Simulation summary

α-cristobalite SiO2(101) surface with 4.9 single silanol groups per nm², C atom (in C13H17HfO; bonded to H, 2 C and Hf; one of 8 alike) of the adsorbed product of the step O-H* + Hf(MeCp)2Me(OMe) → O-Hf(MeCp)2(OMe)* + CH4, surface coverage 0.61 nm⁻² by PBEsol ΔSCF on r²SCAN+rVV10 geometries (remark: its lab check passed, but had no case like this; the product may have lower forms) -> core-level C 1s binding energy (from the vacuum level of the adsorbate-free surface, calibrated to one measured line) 290.16 eV
freestanding (101)-oriented tetragonal HfO2 (P42/nmc) thin film with a thickness of 3 cation layers, Miller indices referred to a 3.6 × 3.6 × 5.2 Å cell, 4 H2O adsorbed per 45 Å² surface cell on each side by one-shot HSE06 on r²SCAN+rVV10 orbitals and geometries (remark: not checked against measurements; it may have no barrier to the lower form; sensitive to the arrangement of H; only metastable; the k-mesh can miss a band edge) -> electron affinity (from the bulk band edge, mean of both faces) 0.11 eV
molybdenum silicide (MoSi2) (I4/mmm), free-standing 0.68 nm thick (110) film, 3-atomic-layer slab, ordered N adsorption on the top side at a coverage of 5.6 × 10¹⁴ atoms/cm² by RPBE on rescaled r²SCAN geometries (remark: not checked against measurements) -> adsorption energy per N atom (against ½ N2, negative if bound, without zero-point energy) -0.26 eV
H–Li pair (neutral atoms, isolated), ΔE = E_pair − ΣE_atom, lowest electronic state identified by scalar-relativistic CCSD(T) (remark: not checked against measurements) -> interaction energy (0.05 Å apart) 691.2 eV, interaction energy (0.07 Å apart) 450.8 eV, interaction energy (0.1 Å apart) 276.4 eV, interaction energy (0.125 Å apart) 198.9 eV, interaction energy (0.15 Å apart) 150.0 eV, interaction energy (0.2 Å apart) 94.01 eV
cubic Y2O3, yttrium-site ruthenium, Wyckoff 8a site, 6-fold coordinated by O, mean neighbour distance 2.28 Å by DD-RSH-CAM (remark: less sure for a partly filled d or f shell; the carriers may be the host's own; a charge may not be stable; the host's gap may be too wide) -> transition level above valence band (-1/-2) 5.81 eV, transition level below conduction band (-1/-2) 1.27 eV, transition level above valence band (-2/-3) 6.56 eV, transition level below conduction band (-2/-3) 0.52 eV
amorphous InGaZnO4, Zn atom (bonded to 4 O; to 5 O without the defect; 3.48 Å from the defect) at an O vacancy holding one H (charge +1; as H on metal; the missing O was bonded to 1 In, 1 Ga and 2 Zn; nearest metals Ga at 1.9 Å, Zn at 2.3 Å, Zn at 2.4 Å, In at 2.5 Å and Zn at 3.2 Å) by r2SCAN meta-GGA (remark: not checked against measurements; a learned potential made the glass; without the cell's charged background, about 0.2 eV higher per unit of positive charge; with the core hole its sign may differ) -> initial-state Zn 1s binding-energy shift (relative to its element's mean in the defect-free film) -0.02 eV, initial-state Zn 1s binding-energy shift (relative to the same atom without the defect) 0.11 eV
the reaction dmbd* → CH3C(CH)C(CH2)CH3* + H* on Ru(0001), dmbd: 2,3-dimethylbutadiene by rev-vdW-DF2 (remark: not checked against measurements) -> reaction energy (each species adsorbed separately) -0.42 eV
β-Si3N4 (P63/m), B on Si's site, charge 0, spin 1/2, about Cs symmetry, nucleus: Si with 4 N at 1.73 to 1.75 Å, 4.13 Å from the atom with the most spin, mean of 2 alike by r²SCAN on HSE06 geometries -> net spin on the atom (in its Voronoi cell) 0.000 electrons
Si(001)-(2×1)-H surface, reaction AsH3(g) + H* → AsH2* + H2(g) (exchange with a surface group; the two bonds swap partners) at a surface Si atom, surface cell area 2.36 nm² by RPBE//r²SCAN+rVV10 (remark: not checked against measurements) -> activation barrier (from the adsorbed state) 1.97 eV, transition-state energy (relative to the separated reactants) 2.18 eV, reverse barrier (from the adsorbed products) 2.31 eV, overall barrier (largest rise from any state to a later one, desorption included) 2.18 eV
bare molybdenum(110), MoCl5 adsorbed on a full inhibitor layer of isopropanol (bound by iPrOH → C3H7O* + ½ H2; 3.9 per nm²), less one molecule per cell,, A = 1.54 nm², P = 10 Pa by transition-state theory on optB88-vdW//r²SCAN+rVV10 (remark: not checked against measurements; the inhibitors move aside, over an unknown barrier; with estimated vibrations) -> log10 of the equilibrium fractional coverage by the intact molecule, ignoring reactions (400 °C) 0.0
intermetallic PtAl (P2_13), free-standing 1.22 nm thick (100) film, 10-atomic-layer slab, Al/Pt termination on both sides, each cut 0.92 Å above the adjacent Al/Pt layer by r2SCAN meta-GGA (remark: this method missed its lab check on elements' work functions) -> work function 4.50 eV
hydroxylated α-Al2O3(0001), with 15.3 bridging OH per nm², surface O atom (bonded to 2 Al, and to Ti of the adsorbate; accepting an H bond from O; level with the adsorbate-free surface's top heavy atom) beside the adsorbed product of the step O-H* + O-TiCl3* → (O)2TiCl2* + HCl (earlier: TiCl4 binds at O-H and loses Cl as HCl), coverage 0.73 per nm² by PBEsol ΔSCF on r²SCAN+rVV10 geometries (remark: its lab check passed, but had no case like this; the product may have lower forms) -> core-level O 1s binding energy (from the vacuum level of the adsorbate-free surface, calibrated to one measured line) 534.48 eV, core-level O 1s binding-energy shift (relative to the substrate's own line) 0.14 eV
N(CH3)2* on Si-terminated PtSi(011) (axis setting b < a < c), 1.58 nm² surface supercell by r²SCAN+rVV10//rev-vdW-DF2 (remark: not checked against measurements) -> mean formation energy per adsorbate (5.1 per nm², against CH4(g), NH3(g) and H2(g)) 0.62 eV
B-Ta2O5 (C2/c), Si on O's site, on the 4e site with 2 Ta neighbours at a mean 1.91 Å by DD-RSH-CAM (remark: an unsure finite-size correction) -> transition level above valence band (+6/+2) 4.58 eV, transition level below conduction band (+6/+2) 1.08 eV
ferroelectric Pca2_1 Hf0.5Zr0.5O2(001) film sandwiched between Mo(110) electrodes under short-circuit conditions, 8 cation planes thick, ordered alloy, bcc Mo strained to fit the film, abrupt single-domain model, polarization counted from cubic fluorite, with 1/2 F added for each outermost cation at its top interface, polarized toward the top interface, planes counted from the interface that the polarization points away from by r²SCAN+rVV10 (remark: not checked against measurements) -> density of states at the Fermi level in cation plane 7 0.0052 per eV per cation, density of states at the Fermi level in cation plane 8 0.13 per eV per cation
a-InGaZnO (In:Ga:Zn = 3:1:2), Zn atom (bonded to 4 O at 1.88 to 2.10 Å), pristine, quenched model 6 by HSE06 on r²SCAN geometries (remark: such values missed their lab check; a learned potential made the glass) -> quadrupole coupling C_Q of ⁶⁷Zn -21.9 MHz
an isolated pair of neutral As and Lu atoms, lowest electronic state found, spin-unrestricted by scalar-relativistic MP2 (remark: unlike r2SCAN's) -> net number of unpaired spins (1.2 Å apart) 0.00